Simulation summary

reaction Ti(N(CH3)2)2(NH2)Cl2* → Ti(N(CH3)2)2(NH)Cl2* + H* on N/Ti-terminated TiN(100) by rev-vdW-DF2 → d_TS(N-H), breaking bond 1.41 angstrom, ν‡ (magnitude of the imaginary frequency, fixed slab) 1386 cm⁻¹, total net Bader charge of the adsorbed species in the TS geometry -1.00 e, ZPE difference between transition state and initial state -0.16 eV
elementary step Mo(NH2)(OH)* → Mo(H2O)(NH)* on β-Mo2N(001) with Mo/N termination by rev-vdW-DF2 → d_TS(N-H), breaking bond 1.43 angstrom, d(H–O) at the transition state for the incipient bond 1.16 angstrom, ν‡ (magnitude of the imaginary frequency, fixed slab) 1005 cm⁻¹, total net Bader charge of the adsorbed species in the TS geometry -0.24 e, ZPE difference between transition state and initial state -0.15 eV